Calculated properties

At the GGA-PBEsol level, a neutral Ge-on-Co antisite (4-fold site) in Ti4Co7Ge6 in Im-3m (34-atom cell) shows a N(E) within ~0.4 eV of EF of 0.734 states/eV per atom.
At the r²SCAN level, NbS4V in P-6m2, No. 187 shows a N(E) within ~0.4 eV of EF of 0.442 states/eV per atom, a spin polarization P close to the Fermi level of 4.66 % and a largest local magnetic moment (spin contribution) of 0.997 μ_B.
According to PBE+D3, ordered Ga2S1.5Te1.5 in Cm, No. 8 has a N(E) within ~0.4 eV of EF of 0.263 states/eV per atom.
According to DFT-LDA, an arsenic atom occupying a silicon lattice site (As_{Si}) in tetragonal tungsten disilicide in I4/mmm, No. 139 (substitution level 1/18) has a N(E) within ~0.4 eV of EF of 0.164 states/eV per atom.
At the r2SCAN+rVV10 level, a molybdenum atom occupying a zirconium lattice site (Mo_{Zr}) (site 2 of 2) in HfN4TiZr2 in P2/m, No. 10 (substitution level 1/8) shows a N(E) within ~0.4 eV of EF of 0.344 states/eV per atom.
According to vdW-DF-cx, a tin atom occupying a silicon lattice site (Sn_{Si}) (site 1 of 3) in CGe4Si3 in R3m, No. 160 (substitution level 1/12) has a N(E) within ~0.4 eV of EF of 0.108 states/eV per atom.
According to WC, a neutral silicon monovacancy (V_{Si}) (site 3 of 4) in C3Ge2Si4Sn in Cm, No. 8 (30-site supercell) has a N(E) within ~0.4 eV of EF of 0.256 states/eV per atom.
At the GGA-PBEsol level, MoReS8W2 in Pm, No. 6 (remark: doubtful) shows a N(E) within ~0.4 eV of EF of 0.326 states/eV per atom.
At the GGA-PBEsol level, a lithium atom occupying a silver lattice site (Li_{Ag}) in AgAlCo in P3m1, No. 156 (substitution level 1/9) shows a N(E) within ~0.4 eV of EF of 0.763 states/eV per atom, a spin polarization P close to the Fermi level of -40.26 %, a net spin magnetization integrated over the cell of 8.819 μ_B and a largest local magnetic moment (spin contribution) of 1.059 μ_B.
At the GFN1-xTB (tight binding) level, a neutral Nb-on-Mo antisite in MoNbS2Se2 in P3m1 (24-atom cell) shows a N(E) within ~0.4 eV of EF of 0.733 states/eV per atom.
At the r²SCAN level, C substituting for N (next to 5 Ta and 1 W) in Ta3W2Cr3N4 in P4mm (25% C) shows a N(E) within ~0.4 eV of EF of 0.346 states/eV per atom.
According to r²SCAN, a zirconium atom occupying a hafnium lattice site (Zr_{Hf}) in C15 HfNi2 in Fd-3m, No. 227 (substitution level 1/8) has a N(E) within ~0.4 eV of EF of 0.694 states/eV per atom.
According to GGA-PBEsol, Ge2PdPt3Si2 in Pm, No. 6 has a N(E) within ~0.4 eV of EF of 0.270 states/eV per atom.
At the optB88-vdW level, B4MgSc in Immm, No. 71 shows a N(E) within ~0.4 eV of EF of 0.193 states/eV per atom.
According to GGA-PBEsol, a chlorine atom occupying a carbon lattice site (Cl_{C}) (next to 3 Nb and 3 V) in C2N2Nb3V in P3m1, No. 156 (25% Cl-doped) has a N(E) within ~0.4 eV of EF of 0.599 states/eV per atom, a spin polarization P close to the Fermi level of 10.71 %, a net spin magnetization integrated over the cell of 1.692 μ_B and a largest local magnetic moment (spin contribution) of 0.904 μ_B.
At the GGA-PBEsol level, a neutral gallium monovacancy (V_{Ga}) (4-fold site) in AlAsGaN in P3m1, No. 156 (32-site supercell) shows a N(E) within ~0.4 eV of EF of 0.136 states/eV per atom.